DFT results

Calculations on RaMg2N2 (I4/mcm) with r²SCAN yield a formation energy of -0.5 eV per atom. With r²SCAN, we obtain for TiMnGe (Pnma) a formation energy of -0.6 eV per atom. With HSE, we obtain for Na2CaSbH (P4/mmm) a formation energy of -0.6 eV per atom. With r²SCAN+rVV10, we obtain for KScO2 (P6_3/mmc) a formation energy of -3.1 eV per atom.